According to Stillinger-Weber (force field), Cd1 S2 Se3 Zn4 (R3m, no. 160) has a shear modulus (Hill average) of 33.74 GPa, a Young's modulus (Hill average) of 87.33 GPa, an elastic constant C11 of 114.2 GPa, an elastic constant C12 of 46.59 GPa, an elastic constant C13 of 46.50 GPa and an elastic constant C33 of 129.5 GPa.

According to PET-OMat-S (machine-learned potential), Os1 Si2 V5 (P-4m2, no. 115) has a shear modulus (Hill average) of 120.8 GPa, a Young's modulus (Hill average) of 304.6 GPa, an elastic constant C11 of 367.3 GPa, an elastic constant C12 of 136.4 GPa, an elastic constant C13 of 117.0 GPa and an elastic constant C33 of 443.8 GPa.

According to MACE-MPA-0 (machine-learned potential), Ca1 Hf2 O6 Sr1 (P4/mmm, no. 123) has a shear modulus (Hill average) of 89.05 GPa, a Young's modulus (Hill average) of 226.9 GPa, an elastic constant C11 of 339.8 GPa, an elastic constant C12 of 81.91 GPa, an elastic constant C13 of 80.09 GPa and an elastic constant C33 of 341.8 GPa.

According to PET-OMat-S (machine-learned potential), Bi1 O6 Sb1 Zn2 (R-3, no. 148) has a shear modulus (Hill average) of 45.55 GPa, a Young's modulus (Hill average) of 122.5 GPa, an elastic constant C11 of 235.6 GPa, an elastic constant C12 of 113.4 GPa, an elastic constant C13 of 90.96 GPa and an elastic constant C33 of 155.7 GPa.

According to MACE-MPA-0 (machine-learned potential), WRh2Co (Cmcm) has a shear modulus (Hill average) of 144.5 GPa, a Young's modulus (Hill average) of 375.2 GPa, a Poisson's ratio (Hill average) of 0.298, a longitudinal speed of sound in a polycrystal of 6.059 km/s, a transverse speed of sound in a polycrystal of 3.248 km/s and an elastic Debye temperature of 452.5 K.

According to PET-OMat-S (machine-learned potential), body-centered cubic strontium has a shear modulus (Hill average) of 5.50 GPa, a Young's modulus (Hill average) of 14.15 GPa, an elastic constant C11 of 12.87 GPa, an elastic constant C12 of 10.23 GPa, an elastic constant C44 of 12.69 GPa and a Poisson's ratio (Hill average) of 0.288. Measurements on Sr (Fm-3m) find a shear modulus of 6.03 GPa and a Poisson's ratio of 0.284. Measurements on Sr (fcc, Fm-3m) find a Young's modulus of 16 GPa.

At the PET-OMAD-S (machine-learned potential) level, C2 La1 Ru1 (P4_1, no. 76) shows a shear modulus (Hill average) of 41.14 GPa, a Young's modulus (Hill average) of 113.8 GPa, an energy relative to the Cmcm structure of 55.60 meV/atom, a Poisson's ratio (Hill average) of 0.383, a longitudinal speed of sound in a polycrystal of 5.401 km/s and a transverse speed of sound in a polycrystal of 2.354 km/s.

At the MACE-MPA-0 (machine-learned potential) level, Zr4Fe7Ge6 (Im-3m) shows a shear modulus (Hill average) of 77.98 GPa, a Young's modulus (Hill average) of 196.4 GPa, an elastic constant C11 of 229.3 GPa, an elastic constant C12 of 89.33 GPa, an elastic constant C44 of 83.81 GPa and a Poisson's ratio (Hill average) of 0.259.

According to SevenNet-0 (machine-learned potential), Cu1 Rh2 Zr1 (I4/mmm, no. 139) has a shear modulus (Hill average) of 17.72 GPa, a Young's modulus (Hill average) of 51.64 GPa, an elastic constant C11 of 248.7 GPa, an elastic constant C12 of 153.0 GPa, an elastic constant C13 of 198.6 GPa and an elastic constant C33 of 203.6 GPa.

At the r2SCAN level, Cu1 Te2 Tl1 (P-4m2, no. 115) shows a shear modulus (Hill average) of 16.64 GPa, a Young's modulus (Hill average) of 44.34 GPa, an elastic constant C11 of 69.39 GPa, an elastic constant C12 of 27.48 GPa, an elastic constant C13 of 36.92 GPa and an elastic constant C33 of 55.24 GPa.

At the PET-OMat-S (machine-learned potential) level, MnNiSn (Cmcm) shows a shear modulus (Hill average) of 25.70 GPa, a Young's modulus (Hill average) of 71.02 GPa, a highest zone-centre vibration of the computed cell of 248.5 cm⁻¹, a Poisson's ratio (Hill average) of 0.382, a longitudinal speed of sound in a polycrystal of 3.978 km/s and a transverse speed of sound in a polycrystal of 1.740 km/s.

According to PET-OMat-S (machine-learned potential), Co3 Ga2 Nb4 Ni3 (Pm, no. 6) has a shear modulus (Hill average) of 85.29 GPa, a Young's modulus (Hill average) of 221.5 GPa, a Poisson's ratio (Hill average) of 0.299, a longitudinal speed of sound in a polycrystal of 5.776 km/s, a transverse speed of sound in a polycrystal of 3.095 km/s and an elastic Debye temperature of 432.9 K.

At the PET-OMat-S (machine-learned potential) level, HgZn4S3Se2 (Imm2) shows a shear modulus (Hill average) of 26.80 GPa, a Young's modulus (Hill average) of 69.94 GPa, a Poisson's ratio (Hill average) of 0.305, a longitudinal speed of sound in a polycrystal of 4.277 km/s, a transverse speed of sound in a polycrystal of 2.265 km/s and an elastic Debye temperature of 265.9 K.

According to MACE-MPA-0 (machine-learned potential), C4 Mo1 V3 (Imma, no. 74) has a shear modulus (Hill average) of 182.6 GPa, a Young's modulus (Hill average) of 465.7 GPa, a highest zone-centre vibration of the computed cell of 610.6 cm⁻¹, an energy relative to the P4/mmm order of -4.153 meV/atom, a Poisson's ratio (Hill average) of 0.275 and a longitudinal speed of sound in a polycrystal of 9.463 km/s.

According to PET-MAD-S 1.6 (machine-learned potential), B7 N4 P3 (I-4m2, no. 119) has a shear modulus (Hill average) of 216.0 GPa, a Young's modulus (Hill average) of 502.1 GPa, an elastic constant C11 of 486.0 GPa, an elastic constant C12 of 70.49 GPa, an elastic constant C13 of 152.6 GPa and an elastic constant C33 of 520.5 GPa.

At the PET-OMat-S (machine-learned potential) level, Sr2TiRuO6 (Fm-3m) shows a shear modulus (Hill average) of 92.90 GPa, a Young's modulus (Hill average) of 236.7 GPa, an elastic constant C11 of 314.2 GPa, an elastic constant C12 of 104.5 GPa, an elastic constant C44 of 85.68 GPa and a Poisson's ratio (Hill average) of 0.274.

At the PET-OMat-S (machine-learned potential) level, H6 Li1 Mn1 Na2 (P-3m1, no. 164) shows a shear modulus (Hill average) of 10.24 GPa, a Young's modulus (Hill average) of 26.49 GPa, an elastic constant C11 of 42.30 GPa, an elastic constant C12 of 11.55 GPa, an elastic constant C13 of 3.04 GPa and an elastic constant C33 of 75.99 GPa.

At the MACE-MPA-0 (machine-learned potential) level, Mo1 Ru1 Si1 (P-6m2, no. 187) shows a shear modulus (Hill average) of 74.28 GPa, a Young's modulus (Hill average) of 207.2 GPa, an elastic constant C11 of 489.4 GPa, an elastic constant C12 of 349.7 GPa, an elastic constant C13 of 202.1 GPa and an elastic constant C33 of 482.6 GPa.

According to GFN1-xTB (tight binding), Cu8 Si1 (I4/mmm, no. 139) has a shear modulus (Hill average) of 21.09 GPa, a Young's modulus (Hill average) of 58.24 GPa, an elastic constant C11 of 108.0 GPa, an elastic constant C12 of 62.38 GPa, an elastic constant C13 of 72.55 GPa and an elastic constant C33 of 100.3 GPa.

At the SevenNet-0 (machine-learned potential) level, CaGdSeS (P4mm) (remark: not the ground state) shows a shear modulus (Hill average) of 28.45 GPa, a Young's modulus (Hill average) of 73.92 GPa, an elastic constant C11 of 97.90 GPa, an elastic constant C12 of 63.06 GPa, an elastic constant C13 of 25.05 GPa and an elastic constant C33 of 130.5 GPa.

According to MACE-MPA-0+D3(BJ) (machine-learned potential), Ag1 Cu1 S3 Sc2 Te1 (Cm, no. 8) has a shear modulus (Hill average) of 8.28 GPa, a Young's modulus (Hill average) of 23.44 GPa, a Poisson's ratio (Hill average) of 0.416, a longitudinal speed of sound in a polycrystal of 3.672 km/s, a transverse speed of sound in a polycrystal of 1.393 km/s and an elastic Debye temperature of 164.0 K.

At the SevenNet-0 (machine-learned potential) level, Hf2Se3 (C2/m) (on the lattice of Hf2S3) shows a shear modulus (Hill average) of 42.77 GPa, a Young's modulus (Hill average) of 113.2 GPa, a Poisson's ratio (Hill average) of 0.323, a longitudinal speed of sound in a polycrystal of 4.052 km/s, a transverse speed of sound in a polycrystal of 2.071 km/s and an elastic Debye temperature of 255.4 K.

According to PET-OMat-S (machine-learned potential), Cu4 In1 La1 (Cmmm, no. 65) has a shear modulus (Hill average) of 33.73 GPa, a Young's modulus (Hill average) of 89.27 GPa, a Poisson's ratio (Hill average) of 0.323, a longitudinal speed of sound in a polycrystal of 4.040 km/s, a transverse speed of sound in a polycrystal of 2.065 km/s and an elastic Debye temperature of 263.9 K.

At the MACE-MPA-0 (machine-learned potential) level, Hf2Pt3Cu3 (Pmmm) shows a shear modulus (Hill average) of 60.26 GPa, a Young's modulus (Hill average) of 162.8 GPa, a Poisson's ratio (Hill average) of 0.351, a longitudinal speed of sound in a polycrystal of 4.140 km/s, a transverse speed of sound in a polycrystal of 1.983 km/s and an elastic Debye temperature of 267.1 K.